Computed values

When hexagonal SnAg (P63/mmc) is calculated with HSE06, the theoretical band gap is 0.00 eV.